| Formula | Symmetry | Case | Theory | Electronic DOS in a window of about ±0.2 eV centered on the Fermi energy [states/eV per atom] | Spin polarization near E_F [%] | Maximum local spin moment [Bohr magnetons] |
|---|---|---|---|---|---|---|
| Ni2MnGa(100) | I4/mmm, tetragonal | 7.5 Å slab | DFT-PBEsol | 0.744 | -8.74 | 3.649 |